1. ordered ZnGa1.5Al0.5 (Cmmm, No. 65): r2SCAN field gradient Vzz (Zn) -4.09 ×10²¹ V/m², field gradient's asymmetry (Zn) 0.27, quadrupole coupling size (Zn) 12.1 MHz, highest NQR line (Zn) 3.57 MHz, field gradient Vzz (Al) -2.13 ×10²¹ V/m², field gradient's asymmetry (Al) 0.00
2. C16H8F4N2 (C2/c, No. 15): r2SCAN+rVV10 field gradient Vzz (N) -10.0 ×10²¹ V/m², field gradient's asymmetry (N) 0.36, quadrupole coupling size (N) 4.94 MHz, highest NQR line (N) 4.15 MHz
3. FrBaVSe4 (P21/m, No. 11): r2SCAN+rVV10 field gradient Vzz (V) -1.55 ×10²¹ V/m², field gradient's asymmetry (V) 0.53, quadrupole coupling size (V) 1.95 MHz, highest NQR line (V) 0.405 MHz
4. FrCuCoS2 (I-4m2, No. 119): r2SCAN field gradient Vzz (Fr) -17.0 ×10²¹ V/m², field gradient's asymmetry (Fr) 0.01, field gradient Vzz (Cu) 0.94 ×10²¹ V/m², field gradient's asymmetry (Cu) 0.01, quadrupole coupling size (Cu) 5.01 MHz, highest NQR line (Cu) 2.51 MHz